Zn3Mo2O9(001) on LuNbO4(010) by r²SCAN+rVV10 → interfacial work of separation 1.19 J/m2, closest atomic contact across the interface 2.21 Å, dipole-induced potential shift at the interface -0.69 eV
PbS(110) on Gd2Ti2O7(110) by r²SCAN+rVV10 → interfacial work of separation 0.52 J/m2, closest atomic contact across the interface 2.39 Å, dipole-induced potential shift at the interface 0.49 eV
SiS2(100)/YOF(0001) heterojunction by r²SCAN+rVV10 with HSE06 band edges → valence band offset (SiS2 relative to YOF) 0.50 eV, conduction band offset (SiS2 relative to YOF) -2.28 eV
ZnTe(001)–Pb interface by DFT-r2SCAN → interface energy 0.32 J/m2
ScSe(100) on ScAuSn(110) by r²SCAN+rVV10 (remark: this method failed a lab check: work of separation) → interfacial work of separation 1.41 J/m2
SiGe(110)–WIr3 interface by DFT-r2SCAN → interface energy 0.80 J/m2
C substituting for Si at the Er3Si5(11-21)/Si(001) interface, areal density 1.69 × 10¹⁴ cm⁻² by DFT-r2SCAN (remark: another sort of site lies lower; a nearly equal site gives another shift; an idealized interface; this method failed its lab check) → interstitial energy in the Er3Si5 interior with respect to the main interface site 0.37 eV, relative energy (Si site in bulk-like Er3Si5 vs. main interface site) 0.79 eV
Fm-3m LaS(100) on P-3m1 SrZn2As2(10-11) by r²SCAN+rVV10 (remark: this method failed a lab check: work of separation) → interfacial work of separation 1.00 J/m2
AgMg(110) on Ti2N(111) (anti-rutile structure) by r²SCAN+rVV10 → interfacial work of separation 2.19 J/m2, interfacial work of adhesion (bounded above by 2γ of the metal) 2.18 J/m2, wetting angle 0 °, equilibrium interface separation d_eq 2.20 Å
Ge(100)–ErAu interface by r²SCAN with HSE06 band edges (remark: this method failed its lab check; 4f levels left out) → n-type SBH 0.41 eV, p-type SBH 0.24 eV
Ge(110)–HfPt3 interface by r²SCAN with HSE06 band edges (remark: this method failed its lab check) → n-type SBH 0.41 eV, p-type SBH 0.24 eV
4H-SiC(000-1)–YPd3 interface by r²SCAN with HSE06 band edges (remark: this method failed its lab check) → n-type SBH 0.75 eV, p-type SBH 2.38 eV
largely disordered LuTi on amorphous ZrO2, with 4.5 O/nm² at the interface by DFT-r2SCAN (remark: a learned potential made the glass) → metal work function after separation from the dielectric 3.251 eV
Ti3Nb on amorphous HfSiO4 by DFT-r2SCAN (remark: a learned potential made the glass; this method failed a lab check: effective work function on HfO₂) → effective work function of the metal on the dielectric 4.010 eV
Se replacing P at the interface between In0.5Al0.5P and the In0.5Ga0.5P(001) substrate, areal density 1.55 × 10¹⁴ cm⁻² by DFT-HSE06 → bulk-to-interface segregation energy ΔE_seg (In0.5Ga0.5P bulk reference) 0.03 eV, bulk-to-interface segregation energy ΔE_seg (In0.5Al0.5P bulk reference) -0.02 eV, partition energy E_part (in In0.5Al0.5P − in In0.5Ga0.5P) 0.05 eV
P4/mmm MnPt(110) on P63mc ZnS(10-10) [4H polytype] by r²SCAN+rVV10 with HSE06 band edges (remark: this method failed a lab check: a barrier's change between two metals on one substrate) → n-type SBH 1.50 eV, p-type SBH 1.94 eV
Ge/Cd0.4375Mg0.5625S0.9375Se0.0625 heterojunction, (110) orientation, at the in-plane lattice constant of Ge by HSE06+SOC (remark: this method failed a lab check: barrier for electrons) → conduction band offset (Cd0.4375Mg0.5625S0.9375Se0.0625 relative to Ge) -0.005 eV
4H-SiC(0001)–ScP interface by DFT-r2SCAN → interface energy 2.00 J/m2
P-4m2 InGaP2(100) [zincblende (110)] on I4/mmm Tb2O2Te(103) by r²SCAN+rVV10 → interfacial work of separation 0.74 J/m2, closest atomic contact across the interface 2.27 Å, dipole-induced potential shift at the interface 1.04 eV
V3Si(110) on AlAs(110) by r²SCAN+rVV10 → closest atomic contact across the interface 2.39 Å, dipole-induced potential shift at the interface -0.61 eV
Au(001)/scheelite-structured LiYF4(112) by r²SCAN+rVV10 (remark: this method failed a lab check: a work of adhesion's change between two substrates) → interfacial work of separation 0.42 J/m2, interfacial work of adhesion (bounded above by 2γ of the metal) 0.42 J/m2, wetting angle 134 °
largely disordered Hf3Ir on amorphous HfSiO4, with 7 O/nm² at the interface by DFT-r2SCAN (remark: a learned potential made the glass; this method failed its lab check) → effective work function of the metal on the dielectric 3.770 eV
TiN(001) on GaN(11−20) (wurtzite structure) by r²SCAN+rVV10 → equilibrium interface separation d_eq 2.18 Å
Ge(110)–Nb3In interface by DFT-r2SCAN → interface energy 0.49 J/m2